Simulation summary

Q: What does HSE06 hybrid DFT give for TiNb₂C₂ (Immm)?
A: The lowest zone-center optical phonon frequency (negative if imaginary) is 208.2 cm-1.